Computed values

formula & space group & case & method & result \\
\hline
Zr6RuCd2 & P-62m & - & DFT (PBEsol) & density of electronic states g(E) within roughly 0.2 eV on either side of the Fermi level 1.115 states/eV per atom; G$_{VRH}$ 33.15 GPa; E$_{Hill}$ 89.81 GPa; stiffness matrix element C11 151.7 GPa; stiffness matrix element C12 88.45 GPa; stiffness matrix element C13 80.01 GPa \\
trigonal Mo$_5$WN$_3$ & P3m1 & ε$_{biax}$ = +2% in the (0001) plane & OFR2 & density of electronic states g(E) within roughly 0.2 eV on either side of the Fermi level 0.605 states/eV per atom \\